Crystal	Space group	System	Functional	Remark	Result
tetragonal perovskite PbTiO3	-	Ni-for-Ti substitution	r2SCAN with HSE06 band edges	this method missed its lab check on levels	zero-phonon line for electron capture in charge state -1 2.37 eV; relaxation energy for electron capture in charge state -1 0.78 eV; average phonon energy for electron capture in charge state -1 60 meV; HR factor S, lower limit (e⁻ capture, charge state -1) 13.0; classical barrier for nonradiative electron capture in the -1 charge state 0.81 eV; emission FWHM at 300 K for electron capture in charge state -1 0.56 eV
ordered Mg0.75Cd0.25Te	No. 215	Sc-for-Mg substitution, atomically ordered alloy	r2SCAN+rVV10 with HSE06 band edges + a polaron self-interaction correction	this method missed its lab check on levels	zero-phonon line (ZPL) for hole capture at q = 0 1.94 eV; lattice relaxation energy for hole capture by the 0 charge state 0.24 eV; mean phonon energy of the q → q + 1 hole-capture transition with q = 0 22 meV; lower-bound Huang-Rhys factor for capture of a hole by the defect with charge 0 10.9; classical NMP hole-capture barrier (initial charge state 0) 2.94 eV; free-to-bound emission linewidth at 300 K (hole capture in charge state 0) 0.27 eV